Computed values

When AuInSe2 [I-42d] is calculated with r2SCAN, the V/N is 27.6 Å³/atom.